Simulation summary

At the rVV10 level, a sheet of CaPS3 in R-3 (2 layers) shows a cleavage energy of 0.30 J/m2.